According to r²SCAN, CaLa2IrO6 [P-1] has a theoretical bandgap of 0.37 eV.

At the HSE06 level, Ce2CoSe4 [P21] shows a theoretical direct band gap of 2.30 eV.

At the r²SCAN level, CsAgI2 [I4/mcm] shows a bulk modulus B of 15 GPa.

At the r²SCAN level, Ca2Bi2(PO4)3Cl [Cm] shows a magnetic moment of 0.00 μB/atom.

At the r²SCAN level, BaSrHf2N4 [P4/nmm] shows a magnetic moment of 0.00 μB/atom.

At the r²SCAN level, FeGeTe [C2/m] shows a crystal density of 5.13 g cm⁻³, a decomposition energy ΔEd (compound minus competing phases) of 274 meV atom⁻¹, a crystal binding energy relative to isolated atoms of 3.42 eV atom⁻¹ and a total DOS at the Fermi energy of 0.46 per eV per atom.

At the r²SCAN+U level, HfTi2O5 [Cmc21] shows a magnetic moment of 0.00 μB/atom.

At the r²SCAN level, the Y4Mn3Al5 (10-10) surface [P-6m2] shows a specific surface energy of 1.26 J m-2.

According to r²SCAN+rVV10, Pb2F3 [Im-3m] has a formation energy from the elements of -2.13 eV atom⁻¹.

According to r²SCAN, Tl3PbNi4O14 [R-3m] has a theoretical direct band gap of 0.54 eV and a theoretical energy gap including spin-orbit interaction of 0.31 eV.

According to r²SCAN+U, CoAs2O4 [P42/mbc] has a magnetic moment of 0.00 μB/atom.

At the r²SCAN with spin-orbit coupling, self-consistent level, Fe5CoP3 [Amm2] shows a self-consistent r2SCAN magnetocrystalline anisotropy constant K of 0.74 MJ/m³ and a magnetocrystalline anisotropy energy (MAE) per magnetic atom from self-consistent r²SCAN calculations of 0.091 meV.

At the r²SCAN+rVV10 level, MgO [I4/m] shows a magnetic moment of 0.00 μB/atom.

According to r²SCAN+U, HfTi3O5 [P21] has a maximum on-site magnetic moment of 0.62 μ_B, a μ_0M_s of 0.00 T and a magnitude of the spin polarization at the Fermi level of 0.00 %.

According to r²SCAN, La5Mn3N8 [P4/mmm] has an average volume per atom of 15.4 Å^3/atom.

At the r²SCAN level, CaZn2CoTe4 [Pnma] shows a magnetic moment of 0.00 μB/atom.

According to r²SCAN, Fe9BeAl17 [I4mm] has a crystal density of 4.79 g cm⁻³, a decomposition energy ΔEd (compound minus competing phases) of 34 meV atom⁻¹, a crystal binding energy relative to isolated atoms of 4.18 eV atom⁻¹ and a total DOS at the Fermi energy of 0.26 per eV per atom.

According to r²SCAN, SrCu2F6 [Fmmm] has a crystal density of 4.51 g cm⁻³, a decomposition energy ΔEd (compound minus competing phases) of 105 meV atom⁻¹ and a crystal binding energy relative to isolated atoms of 4.19 eV atom⁻¹.

At the r²SCAN level, TiTa15Fe32Al16 [Im-3m] shows an average volume per atom of 12.6 Å^3/atom.

According to r²SCAN, the (111) surface of Fe2TiSb [Fm-3m] has a specific surface energy of 1.49 J m-2.

According to r²SCAN+U+rVV10, FeGeF7 [P21/c] has a crystal density of 3.79 g cm⁻³ and a decomposition energy ΔEd (compound minus competing phases) of 15 meV atom⁻¹.

According to r²SCAN, SrCaGe2O6 [Pmc21] has an average volume per atom of 10.8 Å^3/atom.

According to HSE06, with r²SCAN's spin-orbit correction, LiGaAl2As2Se2 [Pmc21] has a theoretical bandgap of the PV cell absorber of 2.24 eV.

At the r²SCAN level, the (001) surface of Ni3Ga2As [Pmn21] (no spin) shows a specific surface energy of 1.47 J m-2.